First-principles data

r²SCAN run on substitutional Sb at the Σ9 (221)[1-10] symmetric tilt grain boundary of fcc Cu, one antimony atom for every 0.39 nm² of grain boundary, elongated normal to it at 0 K with transverse dimensions constrained, 80-site bicrystal of least width 5.1 Å, boundaries separated by 12 Å, strain based on the clean bicrystal's length, positive values tensile finished: σ_n at ε = 0% = -4.6 GPa, σ_n at ε = 3% = 1.8 GPa, σ_n at ε = 6% = 6.3 GPa, σ_n at ε = 9% = 9.4 GPa, σ_n at ε = 12% = 11.9 GPa, σ_n at ε = 13.5% = 12.8 GPa